When 6 Au atoms clustered on an α-cristobalite SiO2(101) surface having 4.9 single surface hydroxyls (one OH per Si) per nm² (most stable structure located, not reacted with the substrate) is calculated with DFT-PBEsol (remark: the same calculation in r2SCAN+rVV10 missed its lab check), the energy gain per atom on clustering of isolated adatoms (positive if clustering is favourable) is 1.93 eV, the E_(N−1) + E1 − EN (adsorbed clusters and isolated adatom) is 3.07 eV, the excess energy per atom relative to the bulk metal is 1.35 eV, the Eb = (E_slab + n E_atom − E_cluster/slab)/n is 2.38 eV, the binding energy relative to separate adsorbed clusters of 4 and 2 atoms (positive if bound) is 1.93 eV and the binding energy relative to separate adsorbed clusters of 3 and 3 atoms (positive if bound) is 3.53 eV.
We ran BEEF-vdW on rev-vdW-DF2 geometries on an ordered monolayer of the thiol C4H10S (R-SH → RS* + ½ H2, R = butyl) on bare Ni(111) (3.85 molecules per nm², 1 per cell) (remark: not checked against measurements; uncertain by about 0.2 μB) and found that its spin moment change Δms of the FM slab on coating is -0.4 μB per molecule.
When a substitutional Sb impurity at the Si site in β-MoSi2 is calculated with DFT (r2SCAN) (remark: may be far off, from a poor partition), the Q_Bader(Sb), q = +1 is -0.06 e.
When an O atom (bonded to 4 In at 2.10 to 2.23 Å) in amorphous 5:1:3 indium-gallium-zinc oxide (quenched, defect-free, sample ID 1) is calculated with r²SCAN with semicore states (remark: such values missed their lab check; a learned potential made the glass), the ¹⁷O quadrupole coupling constant (C_Q) is 2.46 MHz.
We ran DFT (r2SCAN) on F at an interstitial site in orthorhombic TiSi [Pnma] (lowest-energy site, F coordinated by 4 Ti and 4 Si) (remark: rough, from a coarse k-mesh) and found that its Ω_rel is 10.1 Å^3.
We ran r²SCAN-D4//ωB97X-D3(BJ) on gaseous RhS (name: rhodium monosulfide) (remark: the doublet is spin-contaminated, so the true gap may differ much) and found that its electronic energy of the doublet relative to the quartet is 0.13 eV.
When the reaction Si-O + HF → Si-F + H-O of one molecule with one Si-O bond in amorphous SiOCN with 11% H (modelled as Si40O40N18C10H14) (lowest found in a search over such bonds) is calculated with rev-vdW-DF2 on r²SCAN+rVV10 geometries (remark: barely checked against measurements; the glass is a bond-switching model; probably about 0.2 eV too low, to judge by coupled cluster on molecules), the energy of the transition state with respect to the separated reactants (free molecule and glass) is 0.13 eV.
When H at an interstitial site next to N at an interstitial site in monoclinic HfO2 [P2_1/c] (total magnetic moment 1 μB for q = +1 and 0 μB for q = 0, metastable configuration at q = 0) is calculated with DD-r²SCAN (remark: one charge is never the lowest (negative U); such barriers missed their lab check, and real ones can be far lower), the classical activation energy for electron capture at charge +1, from the CC diagram is 1.12 eV and the Eb (Marcus), electron capture, q = +1 is 0.98 eV.
When interstitial Ta in 4H-SiC [P63mc] (in the lowest form on its migration path) is calculated with hybrid DFT (HSE06) (remark: a rival form or path lies close; not checked against measurements), the Ω_rel at q = 0 is 18.7 Å^3.
We ran DFT (r2SCAN) on an In atom (with a share of the trapped electrons; neighbours O at 2.15, 2.18, 2.25 and 2.29 Å; nearest metal In at 2.82 Å; 4.57 Å from the defect) at interstitial H (charge -1; as a hydroxyl; nearest metals In at 2.5 Å, In at 2.5 Å, In at 2.6 Å, Zn at 2.9 Å and Ga at 3.1 Å) in amorphous form of InGaZnO4 (remark: such values missed their lab check, which had only other elements; a learned potential made the glass; metals trap two of the electrons, and in HSE06 such forms are almost never as stable as charge +1; includes a lasting rearrangement of the glass) and found that its ¹¹⁵In quadrupolar coupling constant C_Q is -178 MHz and its EFG asymmetry parameter η is 0.34.
When rocksalt-structured GaN with 4.17% of its cation sites taken by Zn and 4.17% by Ti (fully relaxed Ga44Zn2Ti2N48 supercell, one special quasi-random structure) is calculated with r²SCAN+rVV10, the effective number of nearest neighbors of Ga is 6.0, the average length of bonds to Ga is 2.105 Å, the effective number of nearest neighbors of Ti is 5.8, the average length of bonds to Ti is 2.084 Å, the effective number of nearest neighbors of Zn is 6.0 and the average length of bonds to Zn is 2.184 Å.
When the gas-phase ion-pair formation e⁻ + Cp → C5H4⁺ (SMILES [C]1C=CC=C1) + H⁻ + e⁻ (parent molecule: cyclopentadienyl radical) is calculated with CCSD(T)//ωB97X-D3(BJ) (remark: not checked against measurements), the thermodynamic energy threshold E_thr at 0 K is 12.73 eV.